First-principles data

r2SCAN+SOC run on Hf3ZrC2Sn2 (space group P3m1), neutral C vacancy (next to 3 Hf and 3 Zr), 32-atom cell, from the pure elements finished: formation energy E_f = 3.39 eV
HSE06 run on Ba3Sc2TaO9 (space group P-3m1, #164), neutral Ba vacancy (site 2 of 2), vs. pure elements, 30 atoms/cell (remark: doubtful: it includes the strain energy of another functional's geometry) finished: formation energy E_f = 10.89 eV
PBEsol run on CaCuO2 (space group Cmcm, #63), neutral Ca vacancy, vs. pure elements, 32 atoms/cell finished: formation energy E_f = 5.90 eV
PBEsol run on HfW2TiO8 (space group Cmm2), neutral H interstitial, 24-atom cell, from the pure elements finished: formation energy E_f = 0.80 eV
optB88-vdW run on Ge2SiC (space group Pm, #6), neutral C vacancy (site 1 of 3), vs. pure elements, 24 atoms/cell (remark: doubtful: it includes the strain energy of another functional's geometry) finished: formation energy E_f = -0.27 eV
PBEsol run on TiPt2Al (space group P4/mmm, #123), neutral Ti vacancy, vs. pure elements, 32 atoms/cell finished: formation energy E_f = 2.28 eV
AM05 run on LiSrBi (space group Pnma, #62), neutral Bi antisite on the Sr site, vs. pure elements, 24 atoms/cell finished: formation energy E_f = 2.60 eV
HSE06 run on Sc12GaAl3 (space group P4/mmm, #123), neutral Sc self-interstitial, vs. pure elements, 32 atoms/cell (remark: doubtful: it includes the strain energy of another functional's geometry) finished: formation energy E_f = 3.62 eV